DFT results

r2SCAN+rVV10 shifted to the HSE06 gap run on orthorhombic C₇H₉FO₃ in P2₁2₁2₁, no. 19 finished: long-wavelength refractive index = 1.62, ion-clamped dielectric constant = 2.63, 589 nm refractive index = 1.65, optical birefringence (λ → ∞) = 0.229, 589 nm birefringence = 0.269, Abbe number = 30
r2SCAN+rVV10 run on triclinic Pr₂(C₂O₄)₃·6H₂O in P-1, no. 2 finished: Pugh ratio (K/G) = 2.42, longitudinal speed of sound = 4.25 km/s, shear-wave speed c_s = 2.19 km/s, mean acoustic wave velocity = 2.46 km/s, Debye temperature θ_D = 337 K, κ_ph,min = 1.0 W/m·K
r2SCAN run on TiTa3W4 in Immm finished: reflectivity for light of wavelength 450 nm = 51 %, reflectivity for light of wavelength 550 nm = 53 %, reflectivity for light of wavelength 633 nm = 55 %, reflectivity for light of wavelength 650 nm = 55 %
r2SCAN+rVV10 run on C8H24Br3N4O4Pd in C2 finished: net spin moment = 0.00 μ_B/atom
r2SCAN run on Zn2Ge in Fm-3m finished: mean atomic volume = 17.7 Å³/atom
r2SCAN run on rhombohedral YNi₂Ge in R-3m, no. 166 finished: DOS at E_F = 0.58 per eV per atom
r2SCAN run on CuAu3GaAl in P21/m finished: magnitude of the Ga quadrupole coupling constant = 13.2 MHz, highest zero-field quadrupole resonance frequency of the Ga nuclei = 6.62 MHz, electric field gradient (EFG) V_zz at aluminum nuclei = -1.71 ×10²¹ V/m², EFG asymmetry parameter η at the Al site = 0.73, magnitude of the Al quadrupole coupling constant = 6.06 MHz, highest zero-field quadrupole resonance frequency of the Al nuclei = 1.68 MHz
r2SCAN+rVV10 run on CaAgBi2 in P4/mmm finished: imaginary dielectric function ε_2 (interband only) at 3 eV = 8.0, imaginary dielectric function ε_2 (interband only) at 5 eV = 5.8
r2SCAN run on triclinic Ni₇CuZn₄ in P-1, no. 2 finished: average Bader volume of Ni = 11.5 Å^3, average Bader volume of Cu = 11.0 Å^3, average Bader volume of Zn = 11.0 Å^3
r2SCAN run on monoclinic LaSnF₇ in P2₁/c, no. 14 finished: shear elastic modulus = 24.8 GPa, Young modulus = 61.4 GPa, Poisson coefficient = 0.24, crystallographic density D_x = 4.39 g/cm³, B = 36.6 GPa, universal elastic anisotropy (A_U) = 3.4
r2SCAN+U+rVV10 run on triclinic W₂NCl₈ in P-1, no. 2 finished: first-order pressure coefficient of the electronic gap = -14.7 meV/GPa, calculated band gap volume deformation potential = 0.18 eV, calculated hydrostatic deformation potential of the lowest direct gap (dE/d ln V) = 0.07 eV, fractional change in magnetic moment per fractional change in volume = 0.03, B = 12.3 GPa
r2SCAN run on orthorhombic LaY₂Pt₂AgIn₃ in Amm2, no. 38 finished: σ_abs/V for a small spherical nanoparticle in water at λ = 400–700 nm = 16 μm²/μm³, σ_abs/V for a small spherical nanoparticle in water at λ = 700–1350 nm = 4.6 μm²/μm³
r2SCAN+rVV10 run on skippenite (Bi₂TeSe₂) finished: E(VB) − E(VB−1) = 0.41 eV
r2SCAN run on SrPdCuGe2 in I-4m2 (remark: metallic, and in good metals electrons carry most of the heat) finished: carrier thermal conductivity at 300 K according to the Wiedemann–Franz law = 32 W/m·K, Pugh ratio (K/G) = 2.31, longitudinal speed of sound = 4.35 km/s, shear-wave speed c_s = 2.28 km/s, mean acoustic wave velocity = 2.55 km/s, Debye temperature θ_D = 283 K, κ_ph,min = 0.69 W/m·K
r2SCAN shifted to the HSE06 gap run on monoclinic BaPdIO₆ in C2, no. 5 finished: long-wavelength refractive index = 2.05, ion-clamped dielectric constant = 4.20, 589 nm refractive index = 2.19, optical birefringence (λ → ∞) = 0.240, 589 nm birefringence = 0.384, E_onset (direct absorption, α = 1/μm) = 2.46 eV
r2SCAN run on rhombohedral Sc₂Ir₃Ge in R-3m, no. 166 finished: wavelength of the reflectance dip = 600 nm, reflectance at the dip minimum = 55 %
r2SCAN run on rhombohedral K₂Hf₃OF₁₂ in R-3m, no. 166 finished: formation enthalpy = -3.92 eV/atom
r2SCAN+rVV10 run on monoclinic Tl₃LaSm₂S₆ in C2/m, no. 12 finished: hole effective mass m_h* normal to the (001) plane = 0.24 m_e, hole eff. mass (a direction) = 0.56 m_e, hole effective mass along [010] = 0.56 m_e
r2SCAN run on hexagonal Hf₃Ir₂PdAl₃ in P-62m, no. 189 finished: 3p orbital population per Al atom (occupied states) = 2.3, normalized first moment of the occupied Al 3p projected density of states about E_F = -3.25 eV
r2SCAN+rVV10 run on monoclinic C₆H₁₀GdN₃O₁₁P₂ in C2/c, no. 15 finished: 5d orbital population per Gd atom (occupied states) = 1.2, DOS-weighted average of E − E_VBM over occupied Gd 5d states = -3.99 eV, 4f orbital population per Gd atom (occupied states) = 7.1, DOS-weighted average of E − E_VBM over occupied Gd 4f states = -2.30 eV, 2p orbital population per C atom (occupied states) = 2.6, DOS-weighted average of E − E_VBM over occupied C 2p states = -5.26 eV
r2SCAN+rVV10 run on monoclinic C₅H₅N₃O in P2₁/c, no. 14 finished: CBM effective mass = 1.50 m_e
r2SCAN+SOC run on orthorhombic BaCoGa₂ in Cmcm, no. 63 finished: orbital moment μ_L of Co for spins parallel to the c axis = 0.098 Bohr magnetons, Co orbital moment for magnetization along the a axis = 0.088 Bohr magnetons
r2SCAN+rVV10 run on orthorhombic SnGe₂Te₂Se in Cmc2₁, no. 36, tin-119 Mössbauer spectra finished: isomeric shift of Sn referred to CaSnO₃ or SnO₂ = 3.31 mm/s, Sn quadrupole splitting = 1.07 mm/s, electric field gradient (EFG) V_zz at tin nuclei = -11.5 ×10²¹ V/m², EFG asymmetry parameter η at the Sn site = 0.90
r2SCAN run on rhombohedral SrAc₂HfO₆ in R3, no. 146 finished: electron DOS mass m_de = 0.41 m_e, effective density of states in the conduction band at 300 K = 6.5e+18 cm⁻³, gap to the next-higher conduction band = 1.26 eV, m_h = 3.5 m_e, hole density-of-states effective mass = 10 m_e, 300 K effective density of valence-band states N_V = 8.1e+20 cm⁻³
r2SCAN+rVV10 run on orthorhombic TlPtUSe₃ in Cmcm, no. 63 finished: D(E_F) with spin-orbit interaction = 0.46 per eV per atom
r2SCAN run on tetragonal Sc₅SnSe₄ in I4/m, no. 87 finished: stiffness coefficient c16 = 22.2 GPa
r2SCAN+U run on cubic CsNi₂F₆ in Fd-3m, no. 227 finished: average Bader volume of Cs = 35.8 Å^3, average Bader volume of Ni = 7.7 Å^3, average Bader volume of F = 13.3 Å^3
HSE06 run on monoclinic chromium metaphosphate in Cc, no. 9 finished: calculated energy band gap = 5.20 eV
r2SCAN run on Rb2AgYF6 in P21/c finished: 2p orbital population per F atom (occupied states) = 5.7, DOS-weighted average of E − E_VBM over occupied F 2p states = -3.56 eV
r2SCAN run on Y3NiPd in C2/m finished: average Bader volume of Y = 19.6 Å^3, average Bader volume of Ni = 27.7 Å^3, average Bader volume of Pd = 32.2 Å^3
r2SCAN shifted to the HSE06 gap run on monoclinic Ca₂InSbO₆ in C2/m, no. 12 finished: refractive index along the b axis at 589 nm = 1.93, n (λ = 589 nm, E nearly ⊥ bc) = 1.94, refractive index n for 589 nm light polarised at 4° to the c axis = 1.96
r2SCAN run on orthorhombic CaPtAu₃ in Cmcm, no. 63 finished: mean atomic volume = 20.2 Å³/atom